Computed values

orthorhombic SnBrI (#62) by r2SCAN+rVV10 => calculated smallest direct gap 2.683 eV
SnGe7Se4Te4 (Pm) by N12 => calculated smallest direct gap 0.514 eV
rhombohedral YInSe3 (#160) by HSEsol => calculated smallest direct gap 1.417 eV
monoclinic C2H6Zn (#14), cell parameters taken from C2H6Cd by CAM-B3LYP => calculated smallest direct gap 8.515 eV